DFT results

Ir2 Sc3 Zn1 (P4/mmm) / LDA / DOS within ~0.2 eV of E_F 0.392 states/eV per atom
BaVO3 (Pm-3m) / r2SCAN / DOS within ~0.2 eV of E_F 0.311 states/eV per atom / spin polarization ratio near the Fermi energy 99.44 % / maximum local spin moment 1.067 μ_B
C2 Cl4 N3 P1 (Cmcm), under an applied pressure of 1.5 GPa / DD-RSH-CAM / calculated lowest direct band-gap energy E_dir 6.880 eV
TaPd2Ni (I4/mmm) / SCAN+rVV10 / ΔH_f -0.42 eV/atom
Cr1 Ru2 (C2/m) / revTPSS (remark: doubtful: it includes the strain energy of another functional's geometry) / ΔH_f 0.07 eV/atom
ordered SnS1.5Te0.5 (P3m1), +3% strain applied along the [1-100] axis / HSE06+D3(BJ) / calculated band-gap energy 0.00 eV
CsVCl3 (cesium vanadium trichloride) (P6_3/mmc), +1.5% equibiaxial strain in (0001), other strain components zero / r2SCAN (remark: doubtful: the run may have ended in a false, metastable or unconverged electronic or spin state) / mean NN distance 2.710 Å / shortest Cl–neighbor distance in the first coordination shell 2.465 Å / maximum first-shell bond length around chlorine 2.465 Å
Ga1 Mn6 Sn5 Zr1 (P-6m2) / optPBE-vdW / net spin moment 1.00 Bohr magnetons per atom
As2 Ca1 Cu6 (P4/mmm), +3.38% shear deformation between [110] and [001] / r2SCAN (remark: doubtful: the k-mesh, or the interpolation on it, may be too coarse) / shortest As–neighbor distance in the first coordination shell 2.392 Å / maximum first-shell bond length around arsenic 2.407 Å
Bi1 Na1 S8 W2 (C2/m) / sX-LDA / calculated lowest direct band-gap energy E_dir 0.789 eV
Al3NbMo4 (P4/mmm) / PET-OMat-S (machine-learned potential) / mean atomic volume 15.9 A^3/atom
O6 V2 Y1 (C2/m) / r2SCAN / mean atomic volume 14.0 A^3/atom